Calculations on PbBiO2F [P21/m] with PBEsol (remark: without LO-TO splitting) yield a maximum zone-center phonon frequency (no LO-TO splitting) of 466 cm^-1.
Calculations on Ca<sub>3</sub>IrAl<sub>3</sub>Si<sub>2</sub> [P-62m] with OFR2 yield a cell volume per atom of 19.5 Å3/atom.
With LDA, we obtain for Ca2GeTe3 [P-3m1] an electron effective mass of 0.39 m₀.
Calculations on CaSbO<sub>2</sub>Cl [P2<sub>1</sub>/m] with PBEsol yield a B<sub>0</sub> of 48 GPa.
With SCAN, we obtain for Ni<sub>3</sub>Ga<sub>2</sub>Al [P4/mmm] a D(E) averaged from about 0.2 eV below to about 0.2 eV above E<sub>F</sub> of 0.412 states/eV per atom.
Calculations on Pb<sub>2</sub>SnSTe<sub>2</sub> [P3m1] (under 1.5 GPa) with LDA (remark: without LO-TO splitting) yield a maximum zone-center phonon frequency (no LO-TO splitting) of 186 cm^-1.
Calculations on WMo2S5Se [P3m1] with GFN1-xTB (tight binding) (remark: doubtful: it relaxed to a cell whose proportions differ from the given one's by over 8%) yield a directionally averaged hole effective mass (harmonic mean) of 0.668 m₀, a polycrystalline shear modulus in the Voigt-Reuss-Hill approximation of 32.17 GPa, an E<sub>Hill</sub> of 81.00 GPa, an elastic modulus C<sub>11</sub> of 166.7 GPa and an elastic modulus C<sub>12</sub> of 37.81 GPa.
With rev-vdW-DF2, we obtain for FeIr<sub>4</sub>Ge<sub>3</sub> [P4/mmm] a magnetic moment of 0.40 μB per atom.
Calculations on LiRh<sub>2</sub>Mg [Fm-3m] with PET-OMat-S (machine-learned potential) yield a B<sub>0</sub> of 103 GPa.
With PBEsol, we obtain for SrAuPdSi<sub>2</sub> [I-4m2] an elastic modulus C<sub>33</sub> of 172.7 GPa, an elastic modulus C<sub>44</sub> of 58.47 GPa, a direction-averaged Drude plasma frequency of 5.290 eV, an in-plane Drude plasma frequency of 5.026 eV, a c-axis Drude plasma frequency of 5.784 eV and a directionally averaged resistivity–mean free path product of 12.62 10⁻¹⁶ Ω m².
With PET-OMat-S (machine-learned potential), we obtain for Zn<sub>4</sub>Se<sub>3</sub>Te [Pmm2] a cell volume per atom of 25.0 Å3/atom.
In experiments on unstrained MgCu2SiS4 (orthorhombic, Pmn21), the band gap is 3.2 eV. With HSE06, we obtain for MgCu<sub>2</sub>SiS<sub>4</sub> [I-42m] (+2.25% isotropic strain within the (001) plane) a calculated electronic band gap of 2.86 eV.
Calculations on Pb3SnS2Se2 [Cmmm] (at 6 GPa) with optPBE-vdW yield a lowest zone-centre optic mode frequency (negative when imaginary) of 29.63 cm^-1.
Calculations on Hg<sub>3</sub>BeSe<sub>2</sub>Te<sub>2</sub> [R3m] with HSE12 yield a cell volume per atom of 29.1 Å3/atom.
With r2SCAN, we obtain for Co<sub>2</sub>SbAsS<sub>2</sub> [P2<sub>1</sub>] a cell volume per atom of 15.5 Å3/atom.
Calculations on Ni3V2O8 [P-1] with vdW-DF-cx yield a magnetic moment of 0.31 μB per atom.
Calculations on TaPt<sub>2</sub> [I4/mmm] with MS-PBEl yield a ΔE<sub>f</sub> of -0.78 eV atom⁻¹.
Calculations on CuHg<sub>2</sub>AlS<sub>4</sub> [I-42m] with r²SCANh+SOC yield a cell volume per atom of 21.7 Å3/atom.
With RPA@PBEsol, we obtain for TiIrCoAl [F-43m] (remark: doubtful: it includes the strain energy of another functional's geometry) a ΔE<sub>f</sub> of -0.81 eV atom⁻¹.
With r²SCAN+D3(BJ)-ATM, we obtain for CuIn<sub>4</sub>AlS<sub>8</sub> [P-42m] (remark: doubtful) a directionally averaged hole effective mass (harmonic mean) of 2.200 m₀.
Calculations on Hg3Ga3Te2SeI3 [P31m] with r²SCAN+D3(BJ) yield a lowest zone-centre optic mode frequency (negative when imaginary) of 28.14 cm^-1.
With PET-OMat-S+D3(BJ) (machine-learned potential), we obtain for In<sub>2</sub>Ga<sub>4</sub>As<sub>3</sub>Sb<sub>3</sub> [P3m1] a ΔE<sub>f</sub> of -0.14 eV atom⁻¹.
Calculations on SrCaN4 [C2] (+1% uniaxial strain along [010]) with r2SCAN yield a cell volume per atom of 14.1 Å3/atom.
Calculations on MoZr<sub>3</sub>Nb<sub>2</sub>N<sub>6</sub> [P-6m2] with PET-MAD-S 1.6 (machine-learned potential) yield a lowest zone-centre optic mode frequency (negative when imaginary) of 82.71 cm^-1.